Calculated properties

crystal  space group  system  functional  result  observed
NbMoW2Ru4Co8  I4mm  at 5 GPa  DFT (r2SCAN)  cell volume per atom 12.2 Å³ per atom  -
GaAlBAs₂P  P1  -  hybrid DFT (HSE06)  a-axis lattice constant 5.236 Å; b-axis lattice constant 5.242 Å; cell parameter along the c axis 8.581 Å; density ρ 4.270 g/cc; mean nearest-neighbour distance 2.243 Å  -
nickel disulfide  P6₃mc  -  HSE06+D3(BJ)  computed band-gap energy 0.00 eV  NiS2 (vaesite, Pa-3): band gap 0.27 eV (300 K, approximate value)
NbPdSi (niobium palladium silicide)  Imma  -  DFT-PBEsol  cell volume per atom 14.6 Å³ per atom  -